{"compound": "bare Co(0001) slab", "system": "surface Co atom (bonded to 9 Co, and to I of the adsorbate; 0.1 Å above the adsorbate-free surface's top heavy atom; one of 2 alike) beside intact adsorbed EtI, 1.19 nm⁻² coverage", "method": "r²SCAN on r²SCAN+rVV10 geometries", "remark": "at best metastable, as a reacted form is lower", "Bader charge of Co (ground state) [e]": 0.00, "Bader charge of Co (with the core hole, counting its charge) [e]": -0.09, "local spin moment of Co (ground state) [μB]": 1.75, "local spin moment of Co (with the core hole) [μB]": 0.46}